Computed values

Formula, Symmetry, System, Theory, Remark, Result
SrV2F12, P-4m2, holes in the valence band, HSE06 with spin–orbit coupling, "The holes are so heavy that they may hop rather than move in bands, which the calculation assumes", highest power factor over relaxation time (300 K) 3.9 ×10¹⁰ W/(m K² s); highest power factor over relaxation time (600 K) 6.7 ×10¹⁰ W/(m K² s); highest power factor over relaxation time (900 K) 9.8 ×10¹⁰ W/(m K² s)
TiGeTe6, C2/m, holes in the valence band, HSE06 with spin–orbit coupling, -, highest power factor over relaxation time (300 K) 15 ×10¹⁰ W/(m K² s); highest power factor over relaxation time (600 K) 25 ×10¹⁰ W/(m K² s); highest power factor over relaxation time (900 K) 29 ×10¹⁰ W/(m K² s)
SrNb2V2O11, Cm, holes in the valence band, HSE06 with spin–orbit coupling, -, highest power factor over relaxation time (300 K) 8.4 ×10¹⁰ W/(m K² s); highest power factor over relaxation time (600 K) 21 ×10¹⁰ W/(m K² s); highest power factor over relaxation time (900 K) 28 ×10¹⁰ W/(m K² s)
SrRh2B2, Fddd, holes, r²SCAN with spin–orbit coupling, "The undoped crystal's own electrons and holes change the coefficient by 10 μV/K or more up to 10²¹ per cm³ at 300 K, up to 10²¹ at 600 K and up to 10²¹ at 900 K, and the second set's often at heavier doping and lower temperature too. Those values hang on the overlap, and on giving electrons and holes the same relaxation time. r2SCAN can close a real gap. HSE06 gives these bands no gap", highest power factor over relaxation time (300 K) 3.4 ×10¹⁰ W/(m K² s); highest power factor over relaxation time (600 K) 9.9 ×10¹⁰ W/(m K² s); highest power factor over relaxation time (900 K) 13 ×10¹⁰ W/(m K² s)
SrGaAsO, P63mc, electron carriers, r²SCAN with spin–orbit coupling, -, highest power factor over relaxation time (300 K) 12 ×10¹⁰ W/(m K² s); highest power factor over relaxation time (600 K) 43 ×10¹⁰ W/(m K² s); highest power factor over relaxation time (900 K) 83 ×10¹⁰ W/(m K² s)
CsK2PdF5, P4/mbm, electron carriers, HSE06 with spin–orbit coupling, "The electrons are so heavy that they may hop rather than move in bands, which the calculation assumes", highest power factor over relaxation time (300 K) 5.8 ×10¹⁰ W/(m K² s); highest power factor over relaxation time (600 K) 3.6 ×10¹⁰ W/(m K² s); highest power factor over relaxation time (900 K) 2.5 ×10¹⁰ W/(m K² s)
SrSbF5, Pbcm, electron carriers, HSE06 with spin–orbit coupling, -, "highest power factor over relaxation time (with a coefficient of at least 100 microvolt per K, 300 K) 8.8 ×10¹⁰ W/(m K² s)"
α-GeTe, R3m, holes, HSE06 with spin–orbit coupling, -, "highest power factor over relaxation time (with a coefficient of at least 100 microvolt per K, 300 K) 18 ×10¹⁰ W/(m K² s)"
SrAu2F12, P-4m2, holes in the valence band, HSE06 with spin–orbit coupling, "The holes are so heavy that they may hop rather than move in bands, which the calculation assumes", highest power factor over relaxation time (300 K) 9.3 ×10¹⁰ W/(m K² s); highest power factor over relaxation time (600 K) 14 ×10¹⁰ W/(m K² s); highest power factor over relaxation time (900 K) 14 ×10¹⁰ W/(m K² s)
Hg2CdZnS4, I-42m, holes, HSE06 with spin–orbit coupling, -, highest power factor over relaxation time (300 K) 13 ×10¹⁰ W/(m K² s); highest power factor over relaxation time (600 K) 42 ×10¹⁰ W/(m K² s); highest power factor over relaxation time (900 K) 73 ×10¹⁰ W/(m K² s)
monoclinic ZrO2, P21/c, holes in the valence band, r²SCAN with spin–orbit coupling, -, highest power factor over relaxation time (300 K) 14 ×10¹⁰ W/(m K² s); highest power factor over relaxation time (600 K) 28 ×10¹⁰ W/(m K² s); highest power factor over relaxation time (900 K) 40 ×10¹⁰ W/(m K² s)
ZnIn2Se2S2, P1, holes, r²SCAN with spin–orbit coupling, -, highest power factor over relaxation time (300 K) 9.0 ×10¹⁰ W/(m K² s); highest power factor over relaxation time (600 K) 31 ×10¹⁰ W/(m K² s); highest power factor over relaxation time (900 K) 53 ×10¹⁰ W/(m K² s)